orthorhombic Ag-Zn-Ga compound Ag₇Zn₂Ga₂(010) surface (Imm2), 17.6 Å thick by vdW-DF2 -> workfunction 4.6 eV
tetragonal Ba-Mg-Ag-In compound BaMgAg₂In(100) surface (I4̄m2), 4.5 Å thick by LDA (remark: doubtful: it includes the strain energy of another functional's geometry) -> specific surface energy 0.8 J/m2
monoclinic rubidium cobalt oxide (RbCo₃O₆) (C2/m) by PBEsol -> polycrystalline P-wave velocity 5.112 km s⁻¹, polycrystalline transverse sound velocity 2.711 km s⁻¹, θD from elastic constants 380.6 K
monoclinic iridium palladium nickel silicide (IrPd₃Ni₄Si₈) (Cm), neutral palladium vacancy defect (Vac_Pd) (next to 2 Ni, 2 Pd and 6 Si), vs. pure elements, 32 atoms/cell by r2SCAN -> formation enthalpy 2.1 eV
trigonal HfPtS₂Se₂ (P3m1), neutral platinum vacancy defect (Vac_Pt), 24-atom supercell by HSE06+D3(BJ) -> calculated largest spacing between adjacent energy levels near the Fermi level 0.838 eV, calculated energy of the lowest unoccupied state relative to the highest occupied state 0.838 eV
trigonal cadmium zinc telluride (CdZn₅Te₆) (P3m1) by HSE06 -> calculated largest spacing between adjacent energy levels near the Fermi level 1.845 eV, calculated energy of the lowest unoccupied state relative to the highest occupied state 1.845 eV
orthorhombic As₂Ga₃InN₂ (Cmm2) by HSE06 -> mean density of states in a window of roughly ±0.4 eV centred on EF 0.082 states/eV per atom
cubic La-Y-Ag compound LaYAg₂ (Fm3̄m), platinum on the silver site (Pt_Ag), 1 out of 16 by HSE06 -> mean density of states in a window of roughly ±0.4 eV centred on EF 0.661 states/eV per atom